Calculations on Cd3 Ru2 Y1 (P6/mmm) with HISS yield a volume of 19.8 Å³/atom.